Simulation summary

Calculations on Sb replacing Sn in a sheet of niobium tin sulfide NbSn2S6 (1 in 8) with r2SCAN meta-GGA yield a work function of 6.12 eV.
With HSE06 hybrid DFT, we obtain for the HfTaSi2C4(11-20) surface (P3m1, #156) (4.9 Å film) a work function of 3.71 eV.
Calculations on the (110) surface of Ca4YIn5 (P4/mmm) (8.0 Å film) with r2SCAN meta-GGA (remark: doubtful: the cells may differ in a second way, such as a distortion that only some of them made, so their differences needn't come from the stated change) yield a work function of 3.61 eV.
With DFT (PBEsol), we obtain for vanadium replacing Ti (next to 1 S and 5 Se) in a sheet of Hf3Ti2S4Se6 (1 in 4) a work function of 5.53 eV.
With DFT (PBEsol), we obtain for the (110) surface of tungsten mononitride (WN) (Pm-3m, #221) (3.9 Å film) a work function of 3.89 eV. As measured, WN (phase not stated) has a work function of 5 eV.
Calculations on the Hf2AsP(11-20) surface (R3m, #160) (10.9 Å film) with r2SCAN meta-GGA yield a work function of 3.96 eV.
With rev-vdW-DF2, we obtain for a nanosheet of H2CoO2 (P-3m1, #164) (1 layer) a work function of 2.23 eV.
With r2SCAN+D3(BJ), we obtain for the (110) surface of Pd-Cu compound Pd4Cu (I4/mmm, #139) (3.9 Å film) a work function of 5.03 eV.
Calculations on a (101) film of Mg3RhAg2 (about 9 Å thick (on the ordered crystal's own axes), with Au for the outermost Ag) with r2SCAN meta-GGA yield a work function of 3.94 eV.
With HISS+SOC, we obtain for the (001) surface of tantalum niobium carbide Ta4NbC4 (I4/m, #87) (6.7 Å film) a work function of 3.50 eV.
Calculations on the (110) surface of Ta-Mo-Co compound Ta5Mo4Co (P4/mmm, #123) (4.5 Å film) with DFT (PBEsol) yield a work function of 4.61 eV.
Calculations on the (110) surface of Ca-Y-Pt compound CaYPt2 (P4/mmm, #123) (7.3 Å film) with MS-PBEl yield a work function of 3.18 eV.
Calculations on the (010) surface of Cu-In compound CuIn3 (P2_1/m, #11) (11.8 Å film) with DFT (PBEsol) yield a work function of 4.04 eV.
With DFT (PBEsol), we obtain for the (110) surface of copper sesquioxide (Cu2O3) (Fdd2, #43) (7.5 Å film) a work function of 5.48 eV.
With DFT (PBEsol), we obtain for the (100) surface of GdRu4Sn6 (I-42m) (10.2 Å film) a work function of 4.23 eV.
Calculations on the (010) surface of Fe-Co-Pt-Ni compound Fe4Co4PtNi (Amm2, #38) (5.4 Å film) with HSE06 hybrid DFT yield a work function of 4.30 eV.
With r2SCAN meta-GGA, we obtain for the (11-20) surface of NiB4 (R-3m) (8.7 Å film) a work function of 5.31 eV.
Calculations on the (11-20) surface of CsRhSe2 (R3m) (3.9 Å film) with DFT (PBEsol) yield a work function of 2.99 eV.
With r2SCAN+SOC, we obtain for the (010) surface of La-Ag-Cu compound La8AgCu2 (C2/m, #12) (7.7 Å film) a work function of 2.90 eV.
With r2SCAN meta-GGA, we obtain for the (11-20) surface of hafnium indium selenide HfInSe2 (R3m, #160) (7.2 Å film) a work function of 4.18 eV.
With HISS, we obtain for the (100) surface of Zr-In-Al compound ZrIn2Al (I4/mmm, #139) (4.1 Å film) a work function of 4.03 eV.
With HSE06 hybrid DFT, we obtain for the (010) surface of Mg-Ga compound MgGa5 (C2/m, #12) (8.0 Å film) a work function of 4.22 eV.
Calculations on a slab cut parallel to the (110) plane of Pd-Au-Zn compound Pd2AuZn (about 9 Å thick, with Ag for the outermost Au) with HSE03 yield a work function of 4.57 eV.
Calculations on a nanosheet of Ti2CF2 (P-3m1, #164) (3 layers) with r2SCAN meta-GGA yield a work function of 4.62 eV.
With DFT-LDA, we obtain for a slab cut parallel to the (110) plane of Y-Zn-In compound Y2ZnIn (about 10 Å thick, with Pb for the outermost In) a work function of 3.25 eV.
Calculations on the (110) surface of NbRhSb (F-43m) (6.5 Å film) with r2SCAN meta-GGA yield a work function of 4.39 eV.
With DFT (PBEsol), we obtain for the (010) surface of V-Cu compound V9Cu (Cmmm, #65) (4.0 Å film) a work function of 4.54 eV.
Calculations on the (110) surface of ScTiAg4 (P4/mmm) (9.7 Å film) with HSE06 hybrid DFT yield a work function of 3.94 eV.
Calculations on the Ti4AuC2As(11-20) surface (P-6m2, #187) (7.7 Å film) with r2SCAN+SOC yield a work function of 3.90 eV.
Calculations on the Hf3Pt2PdZnIn2(010) surface (Amm2, #38) (19.3 Å film) with r2SCAN+SOC yield a work function of 4.34 eV.
Calculations on the CrB-type YGe(100) surface (10.6 Å film) with HSE06 hybrid DFT yield a work function of 3.81 eV.
Calculations on the (101) surface of Sc-Ir-Ni compound Sc3Ir2Ni (P4/mmm, #123) (12.0 Å film) with r2SCAN meta-GGA yield a work function of 3.25 eV.